compound, space group, system, functional, remark, result
HfO4Zr, "Cmmm, no. 65", point defect Pt_Zr, DD-RSH-CAM, "spin-orbit coupling matters here, and is left out; less sure for a partly filled d or f shell; a charge may not be stable", acceptor ionization energy (-1/0) 3.86 eV; (-1/0) acceptor level below the conduction band 2.66 eV; (-2/-1) double acceptor level above the valence band 4.01 eV; (-2/-1) double acceptor level below the conduction band 2.51 eV
vitreous LaAlO3, -, "reaction Al-O + NH3 → Al-NH2 + H-O of one molecule with one Al-O bond, at one 1.78 Å bond picked for a low transition state and for a low product, with the attacked Al bonded to 4 O, and the leaving O to 3 Al and 1 La at angles of 91°, 92° and 175° to the bond, at the transition state", r2SCAN+rVV10, a learned potential made the glass; other bonds change too, imaginary frequency ν‡ with the rest of the glass network frozen 298 cm^-1; Al(attacked)–O(leaving) distance 2.30 Å; d(Al–N) between the attacked atom and the N from the molecule 1.90 Å; N(molecule)–H(transferred) distance 1.39 Å; r(leaving O···transferred H) 1.12 Å
diamond cubic Si, -, "nearest-neighbor Pt_Si–Sn_Si pair, charge +1, spin 1/2, about Cs symmetry, nucleus: Si with 4 Si at 2.35 Å, 3.76 Å from the atom with the most spin, mean of 2 alike", DD-PBE0 on HSE06 geometries, -, atomic spin population (Voronoi partitioning) 0.028 electrons
NV, "P-6m2, no. 187", "Nb impurity, rich limits set by the pure elements or spontaneous vacancies, ignoring other compounds", DFT-r2SCAN, not checked against measurements, "V-rich equilibrium activation enthalpy of interstitial diffusion, with its most stable site as the zero of energy 12.25 eV; N-rich equilibrium activation enthalpy of interstitial diffusion, with its most stable site as the zero of energy 14.96 eV"
TaBr5·(CH3)2NNH2 adduct preceding gas-phase protolysis to Ta(CH3N(CH3)NH)Br4 and HBr, -, singlet, ωB97X-D3(BJ), -, r(H–Br) for the bond made in the reaction 2.72 Å; MBO(H–Br) for the bond formed during the reaction 0.00
monoclinic O2Zr, -, "nearest-neighbor C_O–Cl_O pair, charge 0, spin 1/2, on the O site with 4 Zr at a mean 2.21 Å and the O site with 3 Zr at a mean 2.09 Å, about C1 symmetry, nucleus: Zr with 6 O at 2.03 to 2.22 Å and 1 Cl at 2.44 Å, 4.71 Å from the atom with the most spin", DFT-HSE06, this charge is never the stable one; the isotropic part is numerically unsure by about 3 MHz; the isotropic part lacks core polarization, zirconium-91 principal hyperfine coupling (smallest in magnitude) -11.0 MHz; zirconium-91 principal hyperfine coupling (intermediate in magnitude) -11.4 MHz; A(⁹¹Zr) principal value (largest in magnitude) -18.4 MHz
H-terminated Ge(110) (one H per top Ge) with 0.7 O per nm² adsorbed, -, "removal of one surface atom as GeO(g), 1.36 nm² cell", r2SCAN+rVV10, not checked against measurements; an upper bound, "removal energy of the most easily removed site found, with surface species providing any ligands 3.53 eV"
amorphous In-Ga-Zn oxide (In:Ga:Zn = 2:1:2), -, "Zn atom (bonded to 4 O; 3.71 Å from the defect) at an O vacancy (charge +2; the missing O was bonded to 2 In, 1 Ga and 1 Zn; nearest metals Ga at 2.1 Å, Zn at 2.4 Å, In at 2.4 Å, In at 2.7 Å and Ga at 3.0 Å)", DFT-r2SCAN, such values missed their lab check; a learned potential made the glass; includes a lasting rearrangement of the glass, ⁶⁷Zn C_Q 30.8 MHz; electric-field-gradient (EFG) asymmetry η 0.59